{"compound": "CrPt2Pd", "space_group": "P4/mmm", "system": "Mn_Cr, 1-in-8 replacement", "method": "GGA-PBEsol", "substitution energy [eV]": -0.34}
{"compound": "MoCuAl4(101) slab", "space_group": "P4/mmm", "system": "thickness t = 13.5 Å", "method": "r²SCAN+SOC", "remark": "doubtful: the cells may differ in a second way, such as a distortion that only some of them made, so their differences needn't come from the stated change", "surface formation energy [J/m^2]": 0.98}
{"compound": "KSnH(010) slab", "space_group": "P21/m", "system": "thickness t = 11.4 Å", "method": "sX-LDA", "electron affinity χ [eV]": 2.77}
{"compound": "VPd4Cu3", "space_group": "Pmma", "system": "Nb_V, 1-in-4 replacement", "method": "GGA-PBEsol", "remark": "doubtful", "substitution energy [eV]": -0.49}
{"compound": "ZrTi2Mn(110) slab", "space_group": "P4/mmm", "system": "thickness t = 8.5 Å", "method": "TASK", "work function Φ [eV]": 3.69}
{"compound": "BaIrRhP2(100) slab", "space_group": "I-4m2", "system": "thickness t = 5.9 Å", "method": "HSE", "remark": "doubtful: the cells may differ in a second way, such as a distortion that only some of them made, so their differences needn't come from the stated change", "work function Φ [eV]": 4.14}
{"compound": "manganese disulfide", "space_group": "P63mc", "system": "2D sheet, 4-layer", "method": "LDA", "magnetic moment per atom [μ_B/atom]": 0.88}
{"compound": "Ta2WAl(110) slab", "space_group": "P4/mmm", "system": "thickness t = 7.0 Å", "method": "PET-MAD-S 1.6 (machine-learned potential)", "surface formation energy [J/m^2]": 2.52}
{"compound": "Ga4Se3Te3", "space_group": "Cm", "method": "GGA-PBEsol", "Debye temperature from elastic wave velocities [K]": 198.7}
{"compound": "Rb2Pt3S4(110) slab", "space_group": "Fmmm", "system": "thickness t = 5.5 Å", "method": "HSE", "theoretical lowest direct bandgap [eV]": 1.102}
{"compound": "Ir3PtGe4", "space_group": "Pm", "system": "Ru_Ir (site 1 of 3), 1-in-12 replacement", "method": "GGA-PBEsol", "density of states N(E) averaged over approximately EF ± 0.4 eV [states/eV per atom]": 0.411}
{"compound": "ZrNbCo4", "space_group": "F-43m", "system": "neutral Zr-on-Co antisite, 24-atom cell, from the pure elements", "method": "PET-OMat-S (machine-learned potential)", "defect formation energy [eV]": 1.33}
{"compound": "cadmium diarsenide", "space_group": "I4122", "system": "Sr_Cd, 1-in-16 replacement", "method": "HSE", "length of lattice vector a [Å]": 8.106, "unit-cell parameter c [Å]": 4.744, "average distance from the dopant site to its 4 nearest neighbors [Å]": 2.987, "relative change in mean atomic volume [%]": 1.869}
{"compound": "BaAuO2", "space_group": "P63/mmc", "method": "r²SCAN", "length of lattice vector a [Å]": 4.225, "unit-cell parameter c [Å]": 12.03, "calculated density [g cm⁻³]": 6.539, "average nearest-neighbor distance [Å]": 2.102, "closest atom–atom distance [Å]": 1.911}
{"compound": "HfZrMoZn(110) slab", "space_group": "P4mm", "system": "thickness t = 4.8 Å", "method": "GGA-PBEsol", "work function Φ [eV]": 4.20}
{"compound": "MnCo4In", "space_group": "F-43m", "system": "V_Mn^{0}, 24-atom simulation cell", "method": "r²SCAN", "average outward relaxation of the first-neighbor shell around the defect [Å]": -0.005, "displacement d_max of the most displaced host atom [Å]": 0.125}